Simulation summary

We ran r2SCAN meta-GGA on orthorhombic La7Ru2Sn2 [Imm2, #44] and found that its DOS at EF with SOC is 0.91 per eV per atom.